DFT results

zinc-blende InSb (F-43m), Cd on In's site
functional: r2SCAN+rVV10
Q_Bader(Cd), q = -1: 0.32 e